Simulation summary

Task: estimate the LAK on r2SCAN geometries result for an H on metal at an O vacancy holding one H (charge -1; with two electrons trapped on metals) in amorphous InGaZnO4 (cooled at 270 K/ps) (remark: such values missed their lab check, which had only other elements; a learned potential made the glass; most sites may ionize in a larger cell; some sites aren't minima in HSE06; most sites include a lasting rearrangement of the glass; most sites are probably less stable than at charge +1).
Answer: size of the quadrupole coupling C_Q of ²H (mean over 22 sites) 0.068 MHz, size of the quadrupole coupling C_Q of ²H (lowest of 22 sites) 0.039 MHz, size of the quadrupole coupling C_Q of ²H (highest of 22 sites) 0.103 MHz, scatter (1σ) of the size of the quadrupole coupling C_Q of ²H (over 22 sites) 0.019 MHz, size of the quadrupole coupling C_Q of ²H (mean over the 6 sites where it's bonded to 1 Ga) 0.079 MHz and size of the quadrupole coupling C_Q of ²H (mean over the 3 sites where it's bonded to 1 Ga and 1 Zn) 0.070 MHz